First-principles data

Q: What does r²SCAN give for orthorhombic Ir1 P1 Zr1 (No. 62)?
A: The resistivity × MFP, worst axis is 108 ×10⁻¹⁶ Ω m².

Q: What does r2SCAN+rVV10 shifted to the HSE06 gap give for orthorhombic Ba2 Ho1 In1 Se5 (No. 36)?
A: The na(589 nm) is 2.75, the index of refraction along b at a wavelength of 589 nm is 2.67 and the c-axis refractive index at 589 nm is 2.73.